* Pd5ZnSb [P4/mmm, No. 123]: r2SCAN number of electrons in occupied 4d states per Pd atom 9.4, occupied Pd 4d band center relative to the Fermi level -2.60 eV, number of electrons in occupied 3d states per Zn atom 10, occupied Zn 3d band center relative to the Fermi level -6.75 eV, number of electrons in occupied 5s states per Sb atom 1.5, occupied Sb 5s band center relative to the Fermi level -10.10 eV
* La5Ag2Ga2 [Cmce, No. 64]: r2SCAN number of electrons in occupied 4s states per Ga atom 1.1, occupied Ga 4s band center relative to the Fermi level -5.90 eV, number of electrons in occupied 4p states per Ga atom 2.2, occupied Ga 4p band center relative to the Fermi level -1.35 eV
* Li2NiP2O7 [P2_1, No. 4]: r²SCAN+U spacing between the uppermost valence band and the next one of like spin 0.06 eV
* CsKPdBr4 [Pmmm, No. 47]: r²SCAN+rVV10 shifted to the HSE06 gap calculated onset–gap separation (E_onset − E_gap) 0.94 eV, absorption threshold for vertical transitions at α = 10 μm⁻¹ 3.84 eV, coefficient of direct absorption for 589 nm light 0.00 per μm, ideal solar cell efficiency for a 0.5 μm thick absorber with direct absorption only 1.4 %
* Ta2Cr3Cu [P6_3/mmc, No. 194]: r2SCAN resistivity × MFP, worst axis 11.5 ×10⁻¹⁶ Ω m², spin polarisation of the current 3 %
* ordered AuGa0.5Al1.5 [P-4m2, No. 115]: r2SCAN number of electrons in occupied 3p states per Al atom 2.2, occupied Al 3p band center relative to the Fermi level -3.94 eV
* CaAg [Pm-3m, No. 221]: r2SCAN imaginary part of the dielectric constant due to interband transitions at 0.5 eV 1.0, imaginary part of the dielectric constant due to interband transitions at 0.75 eV 1.7, imaginary part of the dielectric constant due to interband transitions at 1 eV 2.9, imaginary part of the dielectric constant due to interband transitions at 1.25 eV 4.6, imaginary part of the dielectric constant due to interband transitions at 1.5 eV 6.8, imaginary part of the dielectric constant due to interband transitions at 2 eV 7.5
* CaS3O10 [P2_1/c, No. 14]: r2SCAN electron effective mass mn* (density of states) 0.97 m₀, CB effective density of states at 300 K 2.4e+19 cm⁻³, energy distance from the lowest conduction band to the next 0.20 eV, hole mass 11 m₀, hole DOS mass mdh 11 m₀, effective DOS Nv (T = 300 K) 9.7e+20 cm⁻³